{"formula": "P-3m1 MgBe2N2(0001) on R-3 ZnGeO3(0001)", "xc": "r2SCAN+rVV10", "work of separation [J/m²]": 1.53, "shortest distance across [Å]": 1.98, "interface dipole [eV]": 0.657}
{"formula": "C2/m TaTe2(20-1) on Fm-3m Cu(111)", "xc": "r2SCAN+rVV10", "work of separation [J/m²]": 1.21, "shortest distance across [Å]": 2.57, "contact potential [eV]": 0.0585}
{"formula": "tetragonal YPO4(110) on top of rhombohedral YOF(0001)", "xc": "r2SCAN+rVV10", "work of separation [J/m²]": 0.649, "shortest distance across [Å]": 2.15, "interface dipole [eV]": 1.09}
{"formula": "body-centered tetragonal In(101) on top of tetragonal TiH2(101), lattice match 3", "xc": "r2SCAN+rVV10", "work of separation [J/m²]": 1.43, "shortest distance across [Å]": 2.59, "contact potential [eV]": -0.131}
{"formula": "zinc-blende BeTe(111)B on top of InSe(0001) [P6_3/mmc]", "xc": "r2SCAN+rVV10", "work of separation [J/m²]": 0.431, "shortest distance across [Å]": 2.28, "interface dipole [eV]": 1.04}
{"formula": "orthorhombic Sr2PdO3(001) on top of tetragonal Th2N2Te(101), lattice match 2", "xc": "r2SCAN+rVV10", "work of separation [J/m²]": 1.08, "shortest distance across [Å]": 2.38, "interface dipole [eV]": -0.806}
{"formula": "hexagonal Zr5Al3C(10-10) on top of cubic ScAs(100)", "xc": "r2SCAN+rVV10", "work of separation [J/m²]": 1.93, "shortest distance across [Å]": 2.48, "contact potential [eV]": 0.238}
{"formula": "fcc Cu(100) on top of cubic Cu3NbSe4(100)", "xc": "r2SCAN+rVV10", "remark": "this method failed a lab check: work of separation", "work of separation [J/m²]": 0.993}